Calculated properties

Calculations on the 10 O atoms (those within 4 Å of the defect) at an O vacancy (charge 0; the missing O was bonded to 2 In, 1 Ga and 1 Zn; nearest metals Ga at 1.6 Å, Zn at 1.7 Å, In at 2.5 Å, In at 3.2 Å and Ga at 3.8 Å) in low-density amorphous InGaZnO₄ (5.24 g/cm³) with r²SCAN (remark: not checked against measurements; a learned potential made the glass) yield an average initial-state O 1s BE shift vs. the same atoms in the defect-free cell of -0.16 eV.